DFT results

Within optB88-vdW//rev-vdW-DF2, C2H5 on Al-terminated θ-CuAl2(001) (remark: the same calculation in rev-vdW-DF2 missed its lab check) is found to have a formation energy (against CH4(g) and H2(g)) of 0.77 eV.

Within HSE, incorporated water (one molecule, as H2O or two hydroxyls) in InGaZnO4 glass cooled at 270 K ps⁻¹ (at a site beside a void where it rests at charge 0 as two hydroxyls, with O bonded to Zn at 2.00 Å, Zn at 2.06 Å, Ga at 2.11 Å, and O bonded to Zn at 2.06 Å, In at 2.11 Å, Fermi level at the conduction band minimum, against water vapour) (remark: a learned potential made the glass; not checked against measurements, and a related check on crystals missed; without dispersion; one site in one model) is found to have a formation energy (charge 0) of -1.12 eV.

Within HISS, O interstitial in 1:3:6 (In:Ga:Zn) amorphous In-Ga-Zn oxide (at a site where it rests at charge 0 as a peroxide ion, with O bonded to Zn at 1.92 Å, Zn at 1.95 Å, Zn at 2.24 Å, and O bonded to Zn at 1.98 Å, Zn at 2.10 Å, Fermi level at the conduction band minimum, against ½O2) (remark: a learned potential made the glass; not checked against measurements, and a related check on crystals missed; one site in one model) is found to have a formation energy (charge 0) of 1.09 eV.

Within rev-vdW-DF2, CH3C(CH3)CH3* on Ru(10-11) (remark: this method missed its lab check) is found to have a formation energy (against CH4(g) and H2(g)) of 1.91 eV.